{"formula": "NaLiTa2O6", "sg": "R3", "case": "-4.5% uniaxial strain along [11-20]", "xc": "GW (G0W0 from PBE)", "calculated minimum vertical band gap [eV]": 4.796}
{"formula": "Si3C2Ge", "sg": "P3m1", "case": "at 5 GPa", "xc": "r2SCAN", "calculated band gap [eV]": 0.00}